Calculated properties

Formula, System, Theory, Remark, net growth per cycle (GPC) of Rh at 200 °C [atoms/nm²]
thermal ALD of Rh on Rh(111) using Rh(CH₂CHCH₂)(CO)₂ and H₂O₂, "doses: 10 Pa for 2 s then 100 Pa for 10 s, with 5 s purges", a mean-field microkinetic model on optB88-vdW//rev-vdW-DF2 (worse than guessing on published processes), "this model missed its lab check; depends on steps whose barriers are unknown; the model has no sink for the precursor's carbon, so any that stays limits growth; self-limited growth", 4.2